First-principles data

The initial uptake of bis(cyclopentadienyl)ruthenium with no inhibitor on bare Ru(0001) as against amorphous Ta<sub>2</sub>O<sub>5</sub> with 4.7 × 10¹⁴ OH/cm² (precursor supplied at 10 Pa) was studied in transition-state theory on rev-vdW-DF2//r²SCAN+rVV10 (no better than guessing on published processes) (remark: this method missed its lab check on sticking probabilities; first steps on ideal surfaces, not a film's selectivity; one patch of a glass that a learned potential made; the slab has a lower form; this approach missed its lab check on selectivity; uptake on Ru(0001) may be too high), where its decadic logarithm of the uptake rate ratio r(Ru(0001))/r(Ta<sub>2</sub>O<sub>5</sub>) at 150 °C equals 14.7, its decadic logarithm of the uptake rate ratio r(Ru(0001))/r(Ta<sub>2</sub>O<sub>5</sub>) at 250 °C equals 11.8 and its decadic logarithm of the uptake rate ratio r(Ru(0001))/r(Ta<sub>2</sub>O<sub>5</sub>) at 350 °C equals 9.9.